DFT results

* In<sub>2</sub>SnTeO<sub>8</sub> in Cmmm, Bi dopant on a Sn site, 1 in 4: r2SCAN lattice constant a 6.685 Å, lattice constant b 6.959 Å, lattice constant c 6.488 Å, mean distance from the doped site to its 6 nearest neighbours 2.204 Å, change in volume per atom 1.499 %
* Cu<sub>2</sub>Cr<sub>3</sub>TaS<sub>8</sub> in R-3m, Cd dopant on a Cr site, 1 in 6: r2SCAN (remark: not the ground state) lattice constant a 7.133 Å, lattice constant c 17.16 Å, mean distance from the doped site to its 6 nearest neighbours 2.625 Å, change in volume per atom 2.668 %